At the r²SCAN level, Ba6AgAs in P-31c, no. 163 shows a principal EFG component Vzz at the As site of -1.38 ×10²¹ V/m², an EFG asymmetry parameter η at the As site of 0.00, a magnitude of e²qQ/h at the As site of 10.4 MHz and a maximum arsenic nuclear quadrupole resonance (NQR) frequency of 5.18 MHz.

At the r²SCAN level, Tl2AuF8 in C2/m, no. 12 shows a principal EFG component Vzz at the Au site of -4.38 ×10²¹ V/m², an EFG asymmetry parameter η at the Au site of 0.93, a magnitude of e²qQ/h at the Au site of 57.9 MHz and a maximum gold nuclear quadrupole resonance (NQR) frequency of 32.9 MHz.